Formula; System; Functional; Remark; Result
SnO₂ (amorphous); reaction Sn-O + H2O → Sn-OH + H-O of one molecule with one Sn-O bond, lowest obtained in a survey of bonds of the same type; r2SCAN+rVV10; "barely checked against measurements; a learned potential made the glass; probably about 0.2 eV too low, to judge by coupled cluster on molecules; the search is unsure in glasses with a metal; the molecule may have easier ways to react; the attacked bond doesn't fully break"; transition state energy ETS (referenced to the free gas and pristine glass) -0.77 eV
ZrSiO₄ (amorphous); reaction Zr-O + NH3 → Zr-NH2 + H-O of one molecule with one Zr-O bond, arithmetic mean across 3 typical bonds; r2SCAN on r2SCAN+rVV10 geometries; "barely checked against measurements; a learned potential made the glass; probably about 0.2 eV too low, to judge by coupled cluster on molecules; the search is unsure in glasses with a metal; at some sites the attacked bond doesn't fully break; at some sites it includes a lasting rearrangement of the glass"; transition state energy ETS (referenced to the free gas and pristine glass) 2.33 eV
Y₂Si₂O₇ (amorphous); reaction Si-O + HF → Si-F + H-O of one molecule with one Si-O bond, arithmetic mean across 2 typical bonds; rev-vdW-DF2 on r2SCAN+rVV10 geometries; "barely checked against measurements; a learned potential made the glass; probably about 0.2 eV too low, to judge by coupled cluster on molecules; the search is unsure in glasses with a metal; many such bonds gave no path; at some sites a higher saddle may lie on the way; at some sites the H passes by way of another atom"; transition state energy ETS (referenced to the free gas and pristine glass) 1.30 eV
amorphous hydrogenated silicon carbide (a-SiC:H) containing 42 at.% hydrogen (Si₄₀C₄₄H₆₀ model); reaction Si-CH3 + CH3OH → Si-OCH3 + CH4 of one molecule with one Si-CH3 bond, 1.89 Å bond (low-product choice), Si attacked with 4 C neighbours, leaving C with 3 H and 1 Si neighbours at 104°, 109° and 122° to the bond; PBE0-D3(BJ) on r2SCAN+rVV10 geometries; "barely checked against measurements; the glass is a bond-switching model; probably about 0.2 eV too low, to judge by coupled cluster on molecules"; "transition state energy ETS (referenced to the free gas and pristine glass) 2.36 eV; activation energy relative to the molecule's lowest-energy state next to the bond 2.64 eV"
WO₃ (amorphous); reaction W-O + NH3 → W-NH2 + H-O of one molecule with one W-O bond, lowest obtained in a survey of bonds of the same type; rev-vdW-DF2 on r2SCAN+rVV10 geometries; "barely checked against measurements; a learned potential made the glass; its cells are open ones, with large voids; probably about 0.2 eV too low, to judge by coupled cluster on molecules; the search is unsure in glasses with a metal"; transition state energy ETS (referenced to the free gas and pristine glass) -0.59 eV
FSG (SiOF) with 7 at.% F (modeled as Si₃₆F₈O₆₈); reaction Si-O + HBr → Si-Br + H-O of one molecule with one Si-O bond, single site chosen for a low-energy product: bond length 1.63 Å, Si under attack with 4 O neighbors, departing O with 2 Si neighbors and a bond angle of 128°; r2SCAN+rVV10; "barely checked against measurements; the glass is a bond-switching model; probably about 0.2 eV too low, to judge by coupled cluster on molecules; the highest of 2 saddles"; "transition state energy ETS (referenced to the free gas and pristine glass) 2.32 eV; activation energy relative to the molecule's lowest-energy state next to the bond 2.20 eV"
Na₂Si₂O₅ (amorphous); reaction Na-O + H2 → Na-H + H-O of one molecule with one Na-O bond, lowest obtained in a survey of bonds of the same type; r2SCAN on r2SCAN+rVV10 geometries; "barely checked against measurements; a learned potential made the glass; probably about 0.2 eV too low, to judge by coupled cluster on molecules; the search is unsure in glasses with a metal; the attacked bond doesn't fully break"; transition state energy ETS (referenced to the free gas and pristine glass) 1.02 eV
hydrogen-free silicon oxycarbide glass with 9 atomic percent carbon (simulated as Si₄₂C₁₀O₆₄); reaction Si-O + H2S → Si-SH + H-O of one molecule with one Si-O bond, single typical site: bond length 1.67 Å, Si under attack with 3 O and 1 C neighbors, departing O with 2 Si neighbors and a bond angle of 131°; rev-vdW-DF2 on r2SCAN+rVV10 geometries; "barely checked against measurements; the glass is a bond-switching model; other bonds change too; probably about 0.2 eV too low, to judge by coupled cluster on molecules; the highest of 2 saddles"; "transition state energy ETS (referenced to the free gas and pristine glass) 2.35 eV; activation energy relative to the molecule's lowest-energy state next to the bond 2.82 eV"
amorphous GeS2; reaction S-S + NH3 → S-NH2 + H-S of one molecule with one S-S bond, at one 2.06 Å bond picked as typical, with the attacked S bonded to 2 S, and the leaving S to 1 S and 1 Ge at an angle of 96° to the bond; rev-vdW-DF2 on r2SCAN+rVV10 geometries; "barely checked against measurements; a learned potential made the glass; probably about 0.2 eV too low, to judge by coupled cluster on molecules"; "transition state energy ETS (referenced to the free gas and pristine glass) 1.28 eV; activation energy relative to the molecule's lowest-energy state next to the bond 1.74 eV"
Si(100) 2×1 with both atoms of every dimer bearing one H; etch step I(g) → I (on its neighbour Si), with the surface's Si-Si (the named bond) parted, and Si-H formed (the first reaction of I• near the Si-Si dimer bond of (*Si)2(*SiH)SiI), periodic surface cell, 1.18 nm² in area; HSE06-D3(BJ)//r2SCAN+rVV10 with a ωB97M-V cluster correction; "r2SCAN+rVV10 missed its lab check on barriers; a barrierless path may exist; another bond may react more easily; semilocal DFT tends to lower or remove radicals' barriers; the etchant has already bound at the start; the saddle may be that of another motion; without the halogen atom's spin-orbit coupling"; transition-state energy vs. reactants at infinite separation -0.31 eV
otherwise H-covered 3C-SiC(001)-2×1; reaction H(g) + NH2* → NH* + H2(g) (abstraction by a radical) at a surface Si atom, co-adsorbed H on an adjacent Si, slab supercell with 1.52 nm² surface area per side; HSE06-D3(BJ)//r2SCAN+rVV10; r2SCAN+rVV10 missed its lab check on barriers; "saddle-point energy relative to the separated reactants 0.48 eV; reverse activation barrier measured from the adsorbed final state 0.47 eV"
B/P co-doped amorphous silica (3 B and 2 P per 14 Si, Si₂₈B₆P₄O₇₅ supercell); reaction Si-O + HBr → Si-Br + H-O of one molecule with one Si-O bond, attack at the Si of one SiO4 unit, 1.63 Å bond taken as typical, leaving O shared by 2 Si with a bridging angle of 141°; r2SCAN+rVV10; "barely checked against measurements; the glass is a bond-switching model; probably about 0.2 eV too low, to judge by coupled cluster on molecules"; "transition state energy ETS (referenced to the free gas and pristine glass) 1.73 eV; activation energy relative to the molecule's lowest-energy state next to the bond 1.81 eV"